Computed values

HSE06 predicts that an Ir-on-Ge substitution in rutile GeO2 in P42/mnm (charge 0, spin 1/2, about D2h symmetry, nucleus: Ge with 6 O at 1.86 to 1.92 Å, 2.92 Å from the atom with the most spin, mean of 2 alike) has a quadrupole coupling eQVzz/h of ⁷³Ge of -23.3 MHz, a field-gradient asymmetry η of 0.79, a net spin on the atom (in its Voronoi cell) of -0.001 electrons, a net s spin on the atom (in its PAW sphere) of -0.001 electrons and a net p spin on the atom (in its PAW sphere) of -0.001 electrons.

RPBE gives Ti substituting for Mo at the tetragonal MoSi2(110)/Ta-terminated WC-type TaN(0001) coincidence interface (A = 0.71 nm² per solute, coincidence lattice of 4:9 surface meshes, azimuthal rotation 0.1°, TaN strained by 2.8% and 2.5%) (remark: not checked against measurements; an idealized interface, with no sites tried inside the TaN) a segregation energy from a substitutional site in bulk MoSi2 (negative if bound) (most stable site) of -0.41 eV.

ωB97M-V/SMD//B3LYP-D4 predicts that the aqueous cleavage of the Ti-O bond of TiF3-OSi(OH)3 (a cluster model of a silicate of Ti) by water (hydrolysis pathway, in pure water, 3 extra water molecules treated explicitly) (remark: this method missed its lab check; includes the metal's uptake of water; the metal may hold too few waters; forms with a further bridge, which can be much lower, were left out) has an electronic energy of the reactant complex relative to the separated reactants of -114.1 kJ/mol and an electronic energy of the product complex relative to the separated reactants of -88.5 kJ/mol.

r2SCAN+rVV10 predicts that a Ti atom (in C9H21O3Ti; bonded to 3 O, and to O of the surface) of the adsorbed product of the step O-H* + Ti(OiPr)4 → O-Ti(OiPr)3* + iPrOH on bixbyite (Ia-3) In2O3 with a hydroxylated (111) face carrying bridging OH at an areal density of 3.4 nm⁻² (surface coverage 0.56 nm⁻²) (remark: the product may have lower forms) has a shortest bond length Ti-O of 1.80 Å, a longest bond length Ti-O of 1.91 Å, a bond length Ti-O (to the surface) of 1.70 Å and a height above the adsorbate-free surface's top heavy atom of 1.3 Å.

RPBE//rev-vdW-DF2 gives the surface reaction CHCC_ads → CHC_ads + C_ads at the Hf/N-terminated (100) surface of HfN (remark: not checked against measurements) a reaction energy (each species adsorbed separately) of 1.17 eV.

r2SCAN+rVV10 predicts that a bilayer of GaSe-type GaInTe2 (Te-Ga-In-Te from the bottom) on GaSe-type GaInTe2 (Te-In-Ga-Te from the bottom) in AbbA CbbC stacking (sites lettered from the bottom, anions in capitals) (remark: not checked against measurements) has a valence band maximum relative to the vacuum above (at 0.12 of the way from Γ to K) of -5.235 eV, a share of the valence band maximum on layer 1 from the bottom of 50 %, a share of the valence band maximum on layer 2 from the bottom of 50 %, a conduction band minimum relative to the vacuum above (at M) of -4.120 eV, a share of the conduction band minimum on layer 1 from the bottom of 50 % and a share of the conduction band minimum on layer 2 from the bottom of 50 %.

HSE06 on r2SCAN+rVV10 geometries predicts that a bilayer of ZrSSe (Se-Zr-S from the bottom) on ZrSe2 in AbC AcB stacking (sites lettered from the bottom, anions in capitals, strained to a common lattice) (remark: not checked against measurements) has a valence band maximum relative to the vacuum above (at Γ) of -5.984 eV, a share of the valence band maximum on layer 1 from the bottom of 99 %, a share of the valence band maximum on layer 2 from the bottom of 1 %, a conduction band minimum relative to the vacuum above (at M) of -4.914 eV, a share of the conduction band minimum on layer 1 from the bottom of 7 % and a share of the conduction band minimum on layer 2 from the bottom of 93 %.

HSE06 ΔSCF on r2SCAN+rVV10 geometries gives an O atom (bonded to H and C, and to Hf of the surface; donating an H bond to O) of intact adsorbed EtCOOH on HfO2(-111) (monoclinic, clean surface) (surface coverage 0.76 nm⁻²) (remark: not checked against measurements; at best metastable, as a reacted form is lower; a bond of the surface opens) a core-level O 1s binding-energy shift (relative to O bonded to H and C in gaseous EtCOOH) of -2.30 eV.